Calculated properties

A pair made of the H interstitial and Al-site Ti in AlN (charge -2, spin 1, about Cs symmetry, nucleus: N with 3 Al at 1.81 to 1.84 Å and 1 Ti at 2.19 Å, 2.19 Å from the atom with the most spin) was studied in PBEsol on HSE06 geometries, where its ¹⁴N isotropic hyperfine coupling constant equals -2.39 MHz, its dipolar hyperfine coupling T of ¹⁴N (A∥ = A_iso + 2T) equals -0.52 MHz, its ¹⁴N quadrupole coupling constant e²qQ/h equals -0.16 MHz and its Voronoi spin population of the atom equals 0.056 electrons.

Within DFT-HSE06, B-site Cu in cubic BN (charge +1, spin 3/2, about Td symmetry, nucleus: N with 4 B at 1.55 to 1.57 Å, 3.97 Å from the atom with the most spin, mean of 12 alike) is found to have a ¹⁴N isotropic hyperfine coupling constant of 1.67 MHz, a dipolar hyperfine coupling T of ¹⁴N (A∥ = A_iso + 2T) of 0.79 MHz, a ¹⁴N quadrupole coupling constant e²qQ/h of 0.23 MHz, an asymmetry parameter η of 0.33, a Voronoi spin population of the atom of 0.035 electrons and an atomic s spin population ρ_s (PAW sphere) of 0.002 electrons.